When tetragonal intermetallic Nb2Au3 (I4/mmm, tetragonal) is calculated with r2SCAN, the calculated band gap is 0.0 eV. When monoclinic GaCuOS (P21/c, monoclinic) is calculated with DD-r²SCANH with spin-orbit coupling, the calculated band gap is 1.6 eV. When trigonal GaLaTeO6 (P-31c, trigonal) is calculated with HSE06, the calculated band gap is 5.3 eV. We ran PBE0 on orthorhombic CoLa2O4 and found that its calculated band gap is 4.2 eV. When orthorhombic samarium bismuth sulfide SmBiS3 (Pnma, orthorhombic) is calculated with DD-RSH-CAM (remark: 4f levels left out), the calculated band gap is 2.4 eV. When Bi8V7MoO32 (C2) is calculated with HSE06, the calculated band gap is 1.4 eV. We ran r²SCAN+U on Fe(SeO3)F (P21/c) and found that its calculated band gap is 2.8 eV. We ran HSE06 on orthorhombic Ca5Sb2Te2 (Cmce, orthorhombic) and found that its calculated band gap is 1.3 eV. We ran DD-RSH-CAM with spin-orbit coupling on HgCd2O3 (R-3m) and found that its calculated band gap is 2.0 eV. When orthorhombic yttrium zinc phosphide YZn3P3 (Cmcm, orthorhombic) (no spin) is calculated with r2SCAN, the calculated band gap is 0.4 eV. We ran B3LYP on triclinic Al8Ag16B8TeS31 (P1, triclinic) and found that its calculated band gap is 3.1 eV. When monoclinic MnBaB2O5 (P21/c, monoclinic) is calculated with HSE06, the calculated band gap is 4.2 eV. When monoclinic copper molybdenum oxide Cu2MoO5 (C2/m, monoclinic) is calculated with HSE06, the calculated band gap is 3.1 eV. When orthorhombic Sn3MnAg8Te4S8 (Fmm2, orthorhombic) is calculated with HSE06, the calculated band gap is 0.0 eV. We ran G0W0 with spin-orbit coupling on Hf2ZrN4 (Cmcm) and found that its calculated band gap is 0.7 eV. When orthorhombic yttrium indium sulfide YInS3 (P212121, orthorhombic) is calculated with HSE06, the calculated band gap is 2.7 eV. We ran DD-r²SCANH with spin-orbit coupling on monoclinic potassium sodium lead chloride K7NaPb4Cl16 (Cm, monoclinic) and found that its calculated band gap is 5.3 eV. We ran r²SCAN+rVV10 on ScGeSe (P-3m1) and found that its calculated band gap is 0.0 eV. We ran an optimally tuned hybrid with spin-orbit coupling on BaZn(CN2)2 (Pbca) and found that its calculated band gap is 6.2 eV. We ran r²SCAN+rVV10 on hexagonal FeBaO3 and found that its calculated band gap is 0.0 eV. We ran HSE06 on orthorhombic bismuth copper telluride BiCuTe2 (Pnma, orthorhombic) and found that its calculated band gap is 0.8 eV. When YAlC (Cmcm) is calculated with vdW-DF3-opt2, the calculated band gap is 0.0 eV. We ran G0W0 with spin-orbit coupling on AgCd2InS4 (Cm) and found that its calculated band gap is 1.3 eV. We ran G0W0 with spin-orbit coupling on rhombohedral gold oxychloride (AuOCl) (R-3, rhombohedral) and found that its calculated band gap is 2.7 eV. We ran HSE06 on Bi3(TeO6)(BO3) (P63) and found that its calculated band gap is 4.0 eV. When tetragonal copper gallium tin sulfide CuGaSnS4 (P4122, tetragonal) is calculated with HSE06, the calculated band gap is 1.6 eV. We ran DD-r²SCANH with spin-orbit coupling on monoclinic In2Ag2Se3S (C2, monoclinic) and found that its calculated band gap is 1.3 eV. When monoclinic Ag2GeSeS2 (Cc, monoclinic) is calculated with HSE06, the calculated band gap is 1.3 eV. When tetragonal intermetallic TaPd (P4/nmm, tetragonal) is calculated with PBEsol, the calculated band gap is 0.0 eV. When skutterudite Co2Ge3S3 (R-3) is calculated with r2SCAN, the calculated band gap is 0.8 eV. When orthorhombic silver sulfide Ag2S3 (Fdd2, orthorhombic) is calculated with G0W0 with spin-orbit coupling, the calculated band gap is 2.0 eV. We ran HSE06 on cubic zinc tantalum nitride ZnTa2N4 (Fd-3m, cubic) and found that its calculated band gap is 1.1 eV.